derived from displacements and Berry phases for the dielectric response (r²SCAN) run on manganese titanium oxide (Mn₂TiO₆) [C2/m] finished: lowest polar phonon frequency = 122 cm-1
derived from displacements and Berry phases for the dielectric response (r²SCAN+U) run on barium strontium nickel oxide (Ba₃SrNiO₅) [P4/nmm] finished: lowest polar phonon frequency = 31 cm-1